Calculated properties

Compound, Space group, Case, Method, Theoretical energy gap [eV]
Ba3SrGe2O6, P-3m1, -1% biaxial strain in the (10-10) plane, optB86b-vdW, 2.33
stannite Cu2CdSiTe4, I-42m, -3% biaxial strain in the (100) plane, HSE, 1.22